When a Ga dangling bond (backed by two As and one O) with added O near the interface of Al2O3 on cation-terminated In0.5Ga0.5As(001) (0.4 Å into In0.5Ga0.5As from interface 1 (cation-terminated top (001) face of In0.5Ga0.5As, in contact with Al2O3)) is calculated with r2SCAN meta-GGA (remark: one site in one model; a lower structure may be missing; the passivant also bonds to other atoms; includes a wider rearrangement of the stack; the same calculation in HSE06 missed its lab check), the transition level above valence band of In0.5Ga0.5As (+1/-1) is 0.16 eV.